Computed values

Calculations on In₅PAs₃Sb (R3m) with PET-OMat-S+D3(BJ) (machine-learned potential) yield a VRH shear modulus G of 23.60 GPa, an E_VRH of 61.38 GPa, an elastic stiffness coefficient c11 of 86.60 GPa, an elastic stiffness coefficient c12 of 34.85 GPa, an elastic stiffness coefficient c13 of 30.48 GPa and an elastic stiffness coefficient c33 of 96.16 GPa.

With PET-OMat-S (machine-learned potential), we obtain for Nb₂SiP (P4mm) a VRH shear modulus G of 56.53 GPa, an E_VRH of 151.0 GPa, an elastic stiffness coefficient c11 of 256.5 GPa, an elastic stiffness coefficient c12 of 99.92 GPa, an elastic stiffness coefficient c13 of 89.61 GPa and an elastic stiffness coefficient c33 of 312.2 GPa.

Calculations on KMg₄Bi₃ (R3̄m) with PET-MAD-S 1.6 (machine-learned potential) yield a VRH shear modulus G of 18.68 GPa, an E_VRH of 45.86 GPa, an elastic stiffness coefficient c11 of 58.25 GPa, an elastic stiffness coefficient c12 of 21.60 GPa, an elastic stiffness coefficient c13 of 11.80 GPa and an elastic stiffness coefficient c33 of 48.37 GPa.

With PET-MAD-S 1.6 (machine-learned potential), we obtain for AgAuCuNbTe4 (P222) a VRH shear modulus G of 14.52 GPa, an E_VRH of 36.93 GPa, a Voigt-Reuss-Hill Poisson ratio ν_VRH of 0.271, a vL (polycrystal) of 2.625 km/s, a polycrystalline transverse sound velocity of 1.470 km/s and a Debye temperature from elastic constants of 156.8 K.

Calculations on TaAuPtNi (I4̄m2) with PET-OMat-S (machine-learned potential) yield a VRH shear modulus G of 53.72 GPa, an E_VRH of 149.0 GPa, an elastic stiffness coefficient c11 of 251.5 GPa, an elastic stiffness coefficient c12 of 225.2 GPa, an elastic stiffness coefficient c13 of 178.9 GPa and an elastic stiffness coefficient c33 of 311.9 GPa.

Calculations on La₂Ni₈SiGe (Immm) with PET-OMat-S (machine-learned potential) yield a VRH shear modulus G of 53.00 GPa, an E_VRH of 140.4 GPa, an ω_max(Γ) of the simulation cell of 338.3 cm^-1, an enthalpy of mixing ΔH_mix from the Cmmm end members LaNi₄Si and LaNi₄Ge of -0.284 meV atom⁻¹, a Voigt-Reuss-Hill Poisson ratio ν_VRH of 0.324 and a vL (polycrystal) of 5.031 km/s.

Calculations on NaCl-type barium selenide with DFT (PBEsol) yield a VRH shear modulus G of 22.80 GPa, an E_VRH of 57.55 GPa, an elastic stiffness coefficient c11 of 93.52 GPa, an elastic stiffness coefficient c12 of 13.78 GPa and an elastic stiffness coefficient c44 of 15.39 GPa.

With PET-MAD-S 1.6 (machine-learned potential), we obtain for La4GeP (P4/mmm) a VRH shear modulus G of 5.48 GPa, an E_VRH of 15.93 GPa, an elastic stiffness coefficient c11 of 62.28 GPa, an elastic stiffness coefficient c12 of 56.98 GPa, an elastic stiffness coefficient c13 of 49.06 GPa and an elastic stiffness coefficient c33 of 63.19 GPa.

Calculations on Mn₅Si (Cmmm) with PET-OMat-S (machine-learned potential) yield a VRH shear modulus G of 88.42 GPa, an E_VRH of 227.8 GPa, a Voigt-Reuss-Hill Poisson ratio ν_VRH of 0.288, a vL (polycrystal) of 6.244 km/s, a polycrystalline transverse sound velocity of 3.406 km/s and a Debye temperature from elastic constants of 508.6 K.

With PET-MAD-S 1.6 (machine-learned potential), we obtain for Ta₂NbC₂Si (I4mm) a VRH shear modulus G of 93.79 GPa, an E_VRH of 244.8 GPa, an elastic stiffness coefficient c11 of 371.9 GPa, an elastic stiffness coefficient c12 of 190.7 GPa, an elastic stiffness coefficient c13 of 113.7 GPa and an elastic stiffness coefficient c33 of 323.1 GPa.

Calculations on InAl₅P₃Sb₃ (P3m1) with PET-MAD-S 1.6 (machine-learned potential) yield a VRH shear modulus G of 30.93 GPa, an E_VRH of 79.35 GPa, an elastic stiffness coefficient c11 of 102.1 GPa, an elastic stiffness coefficient c12 of 38.32 GPa, an elastic stiffness coefficient c13 of 35.72 GPa and an elastic stiffness coefficient c33 of 126.2 GPa.

With SevenNet-l3i5 (machine-learned potential), we obtain for cubic antiperovskite Ni₃InC a VRH shear modulus G of 50.88 GPa, an E_VRH of 140.1 GPa, an elastic stiffness coefficient c11 of 317.4 GPa, an elastic stiffness coefficient c12 of 126.5 GPa, an elastic stiffness coefficient c44 of 32.47 GPa and a Voigt-Reuss-Hill Poisson ratio ν_VRH of 0.377.

Calculations on Pt4S7Te (R3m) with DFT (LDA) yield a VRH shear modulus G of 26.13 GPa, an E_VRH of 68.22 GPa, an elastic stiffness coefficient c11 of 91.55 GPa, an elastic stiffness coefficient c12 of 37.72 GPa and an elastic stiffness coefficient c13 of 39.63 GPa.

Calculations on CdHg₃ZnTe₅ (R3m) with DFT (PBEsol) yield a VRH shear modulus G of 15.07 GPa, an E_VRH of 40.47 GPa, an elastic stiffness coefficient c11 of 66.21 GPa, an elastic stiffness coefficient c12 of 32.61 GPa, an elastic stiffness coefficient c13 of 28.82 GPa and an elastic stiffness coefficient c33 of 73.26 GPa.

With GFN1-xTB (tight binding), we obtain for B₄N₂AsP (Pm) a VRH shear modulus G of 171.7 GPa, an E_VRH of 407.6 GPa, an ω_max(Γ) of the simulation cell of 967.8 cm^-1, a Voigt-Reuss-Hill Poisson ratio ν_VRH of 0.187, an empirical Vickers hardness estimate of 25.93 GPa and a vL (polycrystal) of 10.54 km/s.

Calculations on MgSc₂O₄ (Imma) with DFT (PBEsol) yield a VRH shear modulus G of 62.98 GPa, an E_VRH of 167.0 GPa, a Voigt-Reuss-Hill Poisson ratio ν_VRH of 0.326, a vL (polycrystal) of 8.208 km/s and a polycrystalline transverse sound velocity of 4.170 km/s.

Calculations on ZrTaAl (Imma) with PET-OMAD-S (machine-learned potential) yield a VRH shear modulus G of 59.04 GPa, an E_VRH of 153.9 GPa, a Voigt-Reuss-Hill Poisson ratio ν_VRH of 0.303, a vL (polycrystal) of 4.866 km/s, a polycrystalline transverse sound velocity of 2.585 km/s and a Debye temperature from elastic constants of 323.8 K.

Calculations on ScHOSe (P2₁/m) with MACE-MPA-0 (machine-learned potential) yield a VRH shear modulus G of 31.97 GPa, an E_VRH of 82.89 GPa, a Voigt-Reuss-Hill Poisson ratio ν_VRH of 0.296, a vL (polycrystal) of 5.238 km/s, a polycrystalline transverse sound velocity of 2.818 km/s and a Debye temperature from elastic constants of 383.9 K.

Calculations on FeCo3Pd2 (P2/m) with PET-OMat-S (machine-learned potential) yield a VRH shear modulus G of 51.50 GPa, an E_VRH of 138.5 GPa, a Voigt-Reuss-Hill Poisson ratio ν_VRH of 0.345, a vL (polycrystal) of 4.731 km/s, a polycrystalline transverse sound velocity of 2.302 km/s and a Debye temperature from elastic constants of 330.2 K.

Calculations on Ga₂Al₃Bi₅ (I4̄m2) with DFT (LDA) yield a VRH shear modulus G of 25.73 GPa, an E_VRH of 65.21 GPa, an elastic stiffness coefficient c11 of 85.20 GPa, an elastic stiffness coefficient c12 of 20.52 GPa, an elastic stiffness coefficient c13 of 34.60 GPa and an elastic stiffness coefficient c33 of 70.01 GPa.

With PET-OMat-S (machine-learned potential), we obtain for Zr₄PdZn (P4/mmm) a VRH shear modulus G of 35.92 GPa, an E_VRH of 96.45 GPa, an elastic stiffness coefficient c11 of 148.9 GPa, an elastic stiffness coefficient c12 of 67.67 GPa, an elastic stiffness coefficient c13 of 92.70 GPa and an elastic stiffness coefficient c33 of 115.5 GPa.

With PET-OMat-S (machine-learned potential), we obtain for Hg3Zn5S8 (P3m1) a VRH shear modulus G of 24.51 GPa, an E_VRH of 64.61 GPa, an elastic stiffness coefficient c11 of 88.39 GPa, an elastic stiffness coefficient c12 of 43.97 GPa, an elastic stiffness coefficient c13 of 38.54 GPa and an elastic stiffness coefficient c33 of 116.9 GPa.

With PET-OMAD-S (machine-learned potential), we obtain for Cd₂Zn₂S₃Se (Amm2) a VRH shear modulus G of 23.43 GPa, an E_VRH of 62.71 GPa, a Voigt-Reuss-Hill Poisson ratio ν_VRH of 0.338, a vL (polycrystal) of 4.436 km/s, a polycrystalline transverse sound velocity of 2.193 km/s and a Debye temperature from elastic constants of 259.2 K.

Calculations on SrZnAsI (R-3m) with rVV10 yield a VRH shear modulus G of 12.61 GPa, an E_VRH of 32.75 GPa, an elastic stiffness coefficient c11 of 53.04 GPa, an elastic stiffness coefficient c12 of 19.16 GPa, an elastic stiffness coefficient c13 of 15.14 GPa and an elastic stiffness coefficient c33 of 41.72 GPa.

With PET-OMAD-S (machine-learned potential), we obtain for Mg₂Be₃S₂Se₃ (R3m) a VRH shear modulus G of 26.57 GPa, an E_VRH of 70.20 GPa, an elastic stiffness coefficient c11 of 109.2 GPa, an elastic stiffness coefficient c12 of 42.11 GPa, an elastic stiffness coefficient c13 of 35.86 GPa and an elastic stiffness coefficient c33 of 146.0 GPa.

With MACE-MPA-0 (machine-learned potential), we obtain for La₄Ag₂O (I4/mmm) a VRH shear modulus G of 17.63 GPa, an E_VRH of 47.66 GPa, an elastic stiffness coefficient c11 of 80.12 GPa, an elastic stiffness coefficient c12 of 44.05 GPa, an elastic stiffness coefficient c13 of 39.77 GPa and an elastic stiffness coefficient c33 of 74.61 GPa.

With PET-OMat-S (machine-learned potential), we obtain for Fe6IrRh2Au3 (C2/m) a VRH shear modulus G of 72.34 GPa, an E_VRH of 187.1 GPa, an ω_max(Γ) of the simulation cell of 235.6 cm^-1, an enthalpy of mixing ΔH_mix from the P4/mmm end members Fe₂RhAu and Fe₂IrAu of -1.902 meV atom⁻¹, a Voigt-Reuss-Hill Poisson ratio ν_VRH of 0.293 and a vL (polycrystal) of 4.369 km/s.

Calculations on LiLa₂CuO₂Se₂ (P4̄m2) with MACE-MPA-0 (machine-learned potential) yield a VRH shear modulus G of 35.14 GPa, an E_VRH of 90.21 GPa, an elastic stiffness coefficient c11 of 146.2 GPa, an elastic stiffness coefficient c12 of 40.95 GPa, an elastic stiffness coefficient c13 of 47.13 GPa and an elastic stiffness coefficient c33 of 82.29 GPa.

With PET-OMat-S (machine-learned potential), we obtain for BaB2GeO6 (R-3) a VRH shear modulus G of 46.36 GPa, an E_VRH of 122.0 GPa, an elastic stiffness coefficient c11 of 252.3 GPa, an elastic stiffness coefficient c12 of 76.11 GPa, an elastic stiffness coefficient c13 of 68.86 GPa and an elastic stiffness coefficient c33 of 122.7 GPa.

Calculations on TaIrSi (F4̄3m) with WC yield a VRH shear modulus G of 87.30 GPa, an E_VRH of 232.0 GPa, an elastic stiffness coefficient c11 of 310.6 GPa, an elastic stiffness coefficient c12 of 184.1 GPa and an elastic stiffness coefficient c44 of 108.3 GPa.

Calculations on In₄Al₂AsPSb₄ (C2) with SevenNet-0+D3(BJ) (machine-learned potential) yield a VRH shear modulus G of 14.06 GPa, an E_VRH of 38.53 GPa, an ω_max(Γ) of the simulation cell of 335.7 cm^-1, an enthalpy of mixing ΔH_mix from the Imm2 end members In₂AlPSb₂ and In₂AlAsSb₂ of 0.388 meV atom⁻¹, a Voigt-Reuss-Hill Poisson ratio ν_VRH of 0.370 and an empirical Vickers hardness estimate of 2.123 GPa.

Calculations on ZrCuSn (P6₃mc) with PET-OMAD-S (machine-learned potential) yield a VRH shear modulus G of 64.42 GPa, an E_VRH of 161.7 GPa, an elastic stiffness coefficient c11 of 202.5 GPa, an elastic stiffness coefficient c12 of 84.45 GPa, an elastic stiffness coefficient c13 of 68.58 GPa and an elastic stiffness coefficient c33 of 153.9 GPa.